First-principles data

Crystal & System & Functional & Remark & Result \\
\hline
the reaction Ru(cyclo[C(CH(CH3)2)CHCHC(CH2)CHCH])(chd)* → Ru(chd)* + cyclo[C(CH(CH3)2)CHCHC(CH2)CHCH]* on Ru(0001) & chd: 1,3-cyclohexadiene & harmonic transition-state theory on r2SCAN+rVV10//rev-vdW-DF2 & the same calculation in rev-vdW-DF2 missed its lab check on barriers & lg(k$_{fwd}$/s⁻¹) at 200 °C 3.2; lg(k$_{fwd}$/s⁻¹) at 300 °C 4.9; lg(k$_{fwd}$/s⁻¹) at 400 °C 6.1; log10 of the reverse rate coefficient in s⁻¹ per surface site at 300 °C, for unit coverages of the reacting species 2.2 \\
dissociation of adsorbed CNH into adsorbed CN and H on Rh(111) & - & harmonic transition-state theory on r2SCAN+rVV10//rev-vdW-DF2 & the same calculation in rev-vdW-DF2 missed its lab check on barriers; the slab's lower magnetic state isn't used & lg(k$_{fwd}$/s⁻¹) at 200 °C 3.9; lg(k$_{fwd}$/s⁻¹) at 300 °C 5.6; lg(k$_{fwd}$/s⁻¹) at 400 °C 6.7; log10 of the reverse rate coefficient in s⁻¹ per surface site at 300 °C, for unit coverages of the reacting species 5.4 \\
reaction Mo((CH3)3CN)2Cl* → Mo((CH3)3CN)Cl* + (CH3)3CN* on Mo(110) & - & harmonic transition-state theory on r2SCAN+rVV10//rev-vdW-DF2 & the same calculation in rev-vdW-DF2 missed its lab check on barriers; the saddle has no imaginary mode on a rigid slab & lg(k$_{fwd}$/s⁻¹) at 200 °C 10.6; lg(k$_{fwd}$/s⁻¹) at 300 °C 10.8; lg(k$_{fwd}$/s⁻¹) at 400 °C 11.0; log10 of the reverse rate coefficient in s⁻¹ per surface site at 300 °C, for unit coverages of the reacting species -0.1 \\
elementary step H$_2$* → 2H* on Ir(111) with an O precoverage of 9.7 × 10¹⁴ atoms/cm² & 1.03 nm² of surface per periodic cell & harmonic transition-state theory on optB88-vdW//rev-vdW-DF2 & the same calculation in rev-vdW-DF2 missed its lab check on clean surfaces' barriers; the barrier may be too high, as the path starts above the reactants' lowest state; a stray imaginary mode, so a lower structure may lie near; the layer rearranges into a higher form than its reference, and a lower one may exist; the search may have missed a lower arrangement of the layer; DFT didn't follow the whole path & lg(k$_{fwd}$/s⁻¹) at 200 °C 7.2; lg(k$_{fwd}$/s⁻¹) at 300 °C 8.0; lg(k$_{fwd}$/s⁻¹) at 400 °C 8.6; common logarithm of the reaction probability per surface collision from the gas phase at 300 °C, layer blocking not included -3.5 \\
splitting of surface-bound MoBr$_2$ into surface-bound MoBr and one bromine adatom on the (001) face of beta-Mo$_2$N terminated by molybdenum and nitrogen & - & harmonic transition-state theory on RPBE//rev-vdW-DF2 & - & lg(k$_{fwd}$/s⁻¹) at 200 °C 7.3; lg(k$_{fwd}$/s⁻¹) at 300 °C 8.3; lg(k$_{fwd}$/s⁻¹) at 400 °C 8.9; log10 of the reverse rate coefficient in s⁻¹ per surface site at 300 °C, for unit coverages of the reacting species 7.9 \\
CH$_3$CH$_2$C(ads) → CH$_3$CHC(ads) + H(ads) on hexagonal MoSi$_2$(10$\bar{1}$1) (Si termination) & - & harmonic transition-state theory on r2SCAN+rVV10//rev-vdW-DF2 & the same calculation in rev-vdW-DF2 missed its lab check on barriers & lg(k$_{fwd}$/s⁻¹) at 200 °C 9.8; lg(k$_{fwd}$/s⁻¹) at 300 °C 10.3; lg(k$_{fwd}$/s⁻¹) at 400 °C 10.6; log10 of the reverse rate coefficient in s⁻¹ per surface site at 300 °C, for unit coverages of the reacting species 8.2 \\